Calculated properties

## Ta2C (P-3m1), V migration by the vacancy mechanism, on Ta's site, paired with a vacancy of Ta
r²SCAN results
remark: not checked against measurements; activation energies built on it missed their lab check
migration barrier within the (001) plane: 3.28 eV
upper-bound activation energy for migration in three dimensions: 4.86 eV
highest transition-state energy among the impurity hops, referenced to the ground-state impurity–vacancy complex: 3.03 eV

## diffusion of the interstitial Cu along the Σ3 (111)[1-10] symmetric tilt grain boundary in rock-salt TiN
GGA-PBEsol results
remark: not checked against measurements
migration barrier along [1-10]: 0.74 eV
migration barrier along [11-2]: 0.74 eV
minimum migration barrier over directions, relative to the bulk value: -0.53 eV
migration barrier in the easiest direction minus the bulk's, plus the segregation energy: -0.64 eV

## trigonal Ni2Al3 (#164), zinc diffusing by the vacancy mechanism, replacing nickel, with a nickel-site vacancy as its partner
RPBE on r²SCAN geometries results
remark: not checked against measurements; an upper bound; activation energies built on it missed their lab check
migration barrier within the (001) plane: 2.62 eV
upper-bound activation energy for migration in three dimensions: 2.65 eV
highest transition-state energy among the impurity hops, referenced to the ground-state impurity–vacancy complex: 1.39 eV

## NiSi2 (Fm-3m), Ga migration by the interstitial mechanism
RPBE on r²SCAN geometries results
remark: not checked against measurements
barrier to long-range 3D migration: 1.35 eV
solution energy at the highest saddle point, relative to bulk Ga: 4.81 eV

## IrSi (Pnma), Mo migration by the vacancy mechanism, on Ir's site, paired with a vacancy of Ir, axes b < a < c
PBEsol on r²SCAN geometries results
remark: not checked against measurements; an upper bound; activation energies built on it missed their lab check
migration energy along [010]: 2.98 eV
upper bound on the migration barrier within the (100) plane: 3.26 eV
upper-bound activation energy for migration in three dimensions: 3.38 eV
highest transition-state energy among the impurity hops, referenced to the ground-state impurity–vacancy complex: 2.98 eV

## hexagonal VN (#187), nickel diffusing by the vacancy mechanism, replacing nitrogen, with a nitrogen-site vacancy as its partner
r²SCAN results
remark: not checked against measurements; a lower path may be missing; activation energies built on it missed their lab check
migration barrier within the (001) plane: 3.42 eV
highest transition-state energy among the impurity hops, referenced to the ground-state impurity–vacancy complex: 3.42 eV

## diffusion of the pair of substitutional Ru and a vacancy on Al sites in bulk L12 Al3Sc
GGA-PBEsol results
remark: not checked against measurements
E_mig: 2.00 eV

## cubic Ni3Si (#221), migration of the manganese interstitial
RPBE on r²SCAN geometries results
remark: not checked against measurements
migration barrier within the (100) plane: 0.76 eV
barrier to long-range 3D migration: 1.23 eV
solution energy at the highest saddle point, relative to bulk Mn: 4.04 eV
relative energy of the true interstitial configuration, referenced to the most stable configuration with the atom on a host site: 0.66 eV
direct interstitial hopping barrier (no intermediate substitutional configuration): 0.82 eV

## cubic HfN (#225), beryllium diffusing by the vacancy mechanism, replacing hafnium, with a hafnium-site vacancy as its partner
RPBE on r²SCAN geometries results
remark: not checked against measurements; activation energies built on it missed their lab check
barrier to long-range 3D migration: 3.24 eV
highest transition-state energy among the impurity hops, referenced to the ground-state impurity–vacancy complex: 0.77 eV

## zinc-blende ZnS (F-43m), Cr migration by the interstitial mechanism, path: the lowest for long-range travel, charge +1
HSE results
remark: not checked against measurements
E_mig: 0.53 eV
ΔV_m (> 0 if the migration barrier rises under compression): 4.0 Å^3
dE_m/dε for in-plane biaxial strain, (001) plane (ε > 0 in tension): -15 meV/%
(∂E_m/∂ε)_min over orientations, uniaxial stress along [110], tension positive: -21 meV/%
max. dE_m/dε over orientations (uniaxial stress ∥ [110], tensile ε > 0): 5 meV/%

## diffusion of the interstitial N in bulk θ-CuAl2
RPBE+D4 results
remark: the same calculation in r2SCAN missed its lab check
E_mig: 1.60 eV

## diffusion of the interstitial F along the coherent interface of C54 TiSi2(001) with O-terminated α-quartz SiO2(0001), surface cells 1:1, twist θ = 0.1°, ε(SiO2) = -2.9% and -3.4%, a < b < c
GGA-PBEsol results
remark: the same calculation in r2SCAN missed its lab check; an idealized interface
migration barrier along [110]: 1.62 eV
migration barrier in the plane, perpendicular to [110]: 1.62 eV

## diffusion of the pair of substitutional S and a vacancy on Ni sites along the coincidence interface of NiAl(110) with two sheets of graphene, matched at 9:20 surface cells, rotated by 30°, graphene strained by 0.8% and -1.2%
rev-vdW-DF2 results
remark: the same calculation in r2SCAN missed its lab check; an idealized interface; a path might leave an antisite behind
migration barrier along [1-10]: 1.74 eV
minimum migration barrier over directions, relative to the bulk value: -0.79 eV
migration barrier in the easiest direction minus the bulk's, plus the segregation energy: -3.32 eV

## orthorhombic TiSi (#62), palladium diffusing by the vacancy mechanism, Ti-site substitution plus Ti vacancy, b < c < a cell convention
r²SCAN results
remark: not checked against measurements; activation energies built on it missed their lab check
migration energy along [010]: 3.28 eV
upper-bound activation energy for migration in three dimensions: 3.72 eV
highest transition-state energy among the impurity hops, referenced to the ground-state impurity–vacancy complex: 1.34 eV

## RuSi (Pm-3m), Ag migration by the interstitial mechanism
optB86b-vdW on r²SCAN geometries results
remark: not checked against measurements; sensitive to the numerical settings
barrier to long-range 3D migration: 1.49 eV
solution energy at the highest saddle point, relative to bulk Ag: 9.11 eV

## cubic HfC (#225), lanthanum diffusing by the vacancy mechanism, replacing hafnium, with a hafnium-site vacancy as its partner
optB86b-vdW on r²SCAN geometries results
remark: not checked against measurements; an upper bound; a lower path may be missing; activation energies built on it missed their lab check
barrier to long-range 3D migration: 4.77 eV
highest transition-state energy among the impurity hops, referenced to the ground-state impurity–vacancy complex: 4.67 eV

## cubic Cu2O (#224), migration of the argon interstitial, path: the lowest for long-range travel, charge 0
r²SCAN results
remark: an unconfirmed saddle; not checked against measurements
E_mig: 0.09 eV

## TiC (Fm-3m), Ta migration by the interstitial mechanism
PBEsol on r²SCAN geometries results
remark: not checked against measurements; a lower path may be missing
barrier to long-range 3D migration: 3.45 eV
solution energy at the highest saddle point, relative to bulk Ta: 11.17 eV
direct interstitial hopping barrier (no intermediate substitutional configuration): 0.55 eV

## hexagonal MoP (#187), scandium diffusing by the vacancy mechanism, replacing molybdenum, with a molybdenum-site vacancy as its partner
PBEsol on r²SCAN geometries results
remark: not checked against measurements; a structure wasn't relaxed in its final electronic state; activation energies built on it missed their lab check
migration barrier within the (001) plane: 4.13 eV
upper-bound activation energy for migration in three dimensions: 5.66 eV
highest transition-state energy among the impurity hops, referenced to the ground-state impurity–vacancy complex: 2.24 eV

## NiSi (Pnma), Ca migration by the vacancy mechanism, on Si's site, paired with a vacancy of Si, axes b < a < c
r²SCAN results
remark: not checked against measurements; an upper bound; activation energies built on it missed their lab check
migration energy along [010]: 1.56 eV
upper-bound activation energy for migration in three dimensions: 1.78 eV
highest transition-state energy among the impurity hops, referenced to the ground-state impurity–vacancy complex: 1.30 eV

## orthorhombic Mo2C (#60), palladium diffusing by the vacancy mechanism, Mo-site substitution plus Mo vacancy, a < c < b cell convention
PBEsol on r²SCAN geometries results
remark: not checked against measurements; activation energies built on it missed their lab check
migration energy along [001]: 2.96 eV
upper bound on the migration barrier within the (010) plane: 3.09 eV
upper-bound activation energy for migration in three dimensions: 3.09 eV
highest transition-state energy among the impurity hops, referenced to the ground-state impurity–vacancy complex: 1.98 eV

## orthorhombic RhSi (#62), lithium diffusing by the vacancy mechanism, replacing silicon, paired with a silicon vacancy, b the shortest and c the longest axis
PBEsol on r²SCAN geometries results
remark: not checked against measurements; activation energies built on it missed their lab check
migration energy along [010]: 0.71 eV
upper-bound activation energy for migration in three dimensions: 1.83 eV
highest transition-state energy among the impurity hops, referenced to the ground-state impurity–vacancy complex: 0.37 eV

## diffusion of the interstitial H along the (211) twin boundary in C11b MoSi2
GGA-PBEsol results
remark: not checked against measurements
migration barrier along [1-20]: 0.48 eV
migration barrier along [21-5]: 0.48 eV
minimum migration barrier over directions, relative to the bulk value: 0.06 eV
migration barrier in the easiest direction minus the bulk's, plus the segregation energy: -0.67 eV

## TaB2 (P6/mmm), Cr migration by the vacancy mechanism, on Ta's site, paired with a vacancy of Ta
RPBE on r²SCAN geometries results
remark: not checked against measurements; activation energies built on it missed their lab check
migration barrier within the (001) plane: 5.04 eV
upper-bound activation energy for migration in three dimensions: 7.63 eV
highest transition-state energy among the impurity hops, referenced to the ground-state impurity–vacancy complex: 2.64 eV